Simulation summary

## LaNi2Zn9 (space group I41/amd)
r2SCAN results
perceptual lightness L*: 83
CIE 1976 a* coordinate: -3
b*: 2
metric chroma C*_ab: 4

## DyZn₅Al₃ (space group I4/mmm, no. 139)
r2SCAN results
perceptual lightness L*: 86
CIE 1976 a* coordinate: 1
b*: -1
metric chroma C*_ab: 2

## ordered Sr₀.₅Ca₀.₅Sn₃ (space group R-3m, no. 166)
r2SCAN results
perceptual lightness L*: 88
CIE 1976 a* coordinate: 0.00
b*: 1
metric chroma C*_ab: 1

## PrPdAl (space group P-62m)
r2SCAN results
perceptual lightness L*: 77
CIE 1976 a* coordinate: -2
b*: 4
metric chroma C*_ab: 5

## BaCaZn17 (space group R3m)
r2SCAN results
perceptual lightness L*: 88
CIE 1976 a* coordinate: -1
b*: -1
metric chroma C*_ab: 1

## TiMnCo (space group Imma, no. 74)
r2SCAN results
perceptual lightness L*: 81
CIE 1976 a* coordinate: 0.00
b*: 4
metric chroma C*_ab: 4

## YRhIr₂B₂ (space group Cmmm, no. 65)
r2SCAN results
perceptual lightness L*: 79
CIE 1976 a* coordinate: 1
b*: 7
metric chroma C*_ab: 7

## YPdP (space group Pnma, no. 62)
r2SCAN results
perceptual lightness L*: 73
CIE 1976 a* coordinate: 0.00
b*: 0.00
metric chroma C*_ab: 0.00

## GdPo (space group P-6m2, no. 187)
r²SCAN+rVV10 results
perceptual lightness L*: 66
CIE 1976 a* coordinate: -3
b*: 1
metric chroma C*_ab: 3

## SrIrP (space group P2₁3, no. 198)
r2SCAN results
perceptual lightness L*: 75
CIE 1976 a* coordinate: -6
b*: -3
metric chroma C*_ab: 7

## Fe₄Zn (space group Fmmm, no. 69)
r2SCAN results
perceptual lightness L*: 79
CIE 1976 a* coordinate: 1
b*: 5
metric chroma C*_ab: 5

## NbW₆Mo₅ (space group Immm, no. 71)
r2SCAN results
perceptual lightness L*: 80
CIE 1976 a* coordinate: 1
b*: 0.00
metric chroma C*_ab: 1

## ScPd3Zn2 (space group Cmmm)
r2SCAN results
perceptual lightness L*: 79
CIE 1976 a* coordinate: -1
b*: 5
metric chroma C*_ab: 5

## Mg₂PdAl₆ (space group P-3m1, no. 164)
r2SCAN results
perceptual lightness L*: 87
CIE 1976 a* coordinate: 3
b*: -2
metric chroma C*_ab: 4

## Ag2Ga5 (space group R-3m)
r2SCAN results
perceptual lightness L*: 94
CIE 1976 a* coordinate: -1
b*: 1
metric chroma C*_ab: 1

## Zr₂IrGa₃ (space group Cm, no. 8)
r2SCAN results
perceptual lightness L*: 76
CIE 1976 a* coordinate: 3
b*: 0.00
metric chroma C*_ab: 3

## hexagonal Ni₃Sn
r2SCAN results
perceptual lightness L*: 81
CIE 1976 a* coordinate: -3
b*: 11
metric chroma C*_ab: 12

## La₈IrPt₂C (space group P2/m, no. 10)
r2SCAN results
perceptual lightness L*: 75
CIE 1976 a* coordinate: -4
b*: 11
metric chroma C*_ab: 12

## Pd6ZnIn (space group P4/mmm)
r2SCAN results
perceptual lightness L*: 84
CIE 1976 a* coordinate: -1
b*: 5
metric chroma C*_ab: 5

## BaSrSb (space group F-43m, no. 216)
r²SCAN+rVV10 results
perceptual lightness L*: 56
CIE 1976 a* coordinate: 2
b*: -12
metric chroma C*_ab: 12

## ZrAu₆Al (space group C2/m, no. 12)
r2SCAN results
perceptual lightness L*: 81
CIE 1976 a* coordinate: 2
b*: 2
metric chroma C*_ab: 3

## La₂Cu₄AuGa₃ (space group P-4m2, no. 115)
r2SCAN results
perceptual lightness L*: 80
CIE 1976 a* coordinate: 7
b*: 5
metric chroma C*_ab: 9

## Mg₂ZrIn (space group P4/mmm, no. 123)
r2SCAN results
perceptual lightness L*: 76
CIE 1976 a* coordinate: 0.00
b*: 4
metric chroma C*_ab: 4

## YB (space group R-3m, no. 166)
r²SCAN+rVV10 results
perceptual lightness L*: 71
CIE 1976 a* coordinate: 1
b*: 14
metric chroma C*_ab: 14